Simulation summary

[transition-state theory on HSE06-D3(BJ)//r²SCAN+rVV10 with a ωB97M-V cluster correction] otherwise hydrogen-covered silicon (110) surface, reaction GeH3* + H* → GeH2* + H2(g) (elimination from an adsorbed fragment; the group's H leaves with the other site's H) at two bonded surface atoms (Si-GeH3 and Si-H), surface supercell of 1.25 nm² (remark: not checked against measurements; may be too high, as the path was followed without spin): lg(k/s⁻¹) at 400 °C = -6.9, lg(k/s⁻¹) at 600 °C = -2.3, lg(k/s⁻¹) at 800 °C = 0.6, lg(k/s⁻¹) at 1000 °C = 2.6
[transition-state theory on HSE06-D3(BJ)//r²SCAN+rVV10] hydroxylated α-cristobalite SiO2(101) with 4.9 single silanols per nm², reaction O-VOCl2* + H2O → O-VOCl(OH)* + HCl (co-reactant's ligand exchange; following O-H* + VOCl3 → O-VOCl2* + HCl; the grafted V is bonded to one O of the surface), surface supercell of 1.63 nm² (remark: r2SCAN+rVV10 missed its lab check on barriers; the products lie above the transition state): log10[k(300 °C)/s⁻¹], starting from the adsorbed state = 6.5, log10[k(400 °C)/s⁻¹], starting from the adsorbed state = 7.2
[transition-state theory on HSE06-D3(BJ)//r²SCAN+rVV10] H-terminated Si(001)-(2×1) stepped surface whose SB step edges are rebonded, reaction H* + H* → H2(g) (recombinative desorption) at two neighbouring rebonded atoms at a step's foot (Ge-H and Ge-H), surface supercell of 4.73 nm² (remark: r2SCAN+rVV10 missed its lab check on barriers): lg(k/s⁻¹) at 400 °C = 1.9, lg(k/s⁻¹) at 600 °C = 4.8, lg(k/s⁻¹) at 800 °C = 6.6, lg(k/s⁻¹) at 1000 °C = 7.9